DFT results

Q: What does PET-MAD, in a cluster expansion on structures that the potential relaxed and DFT didn't give for KBa<sub>4</sub>Zn<sub>2</sub>Al<sub>3</sub>Bi [P-6m2] (pair: Al Zn)?
A: The ordering energy from an MLIP-based cluster expansion is 11 meV/atom.

Task: estimate the PET-MAD, in a cluster expansion on structures that the potential relaxed and DFT didn't result for Hf<sub>2</sub>TiSb [I-4] (pair: Hf Ti).
Answer: ordering energy from an MLIP-based cluster expansion 25 meV/atom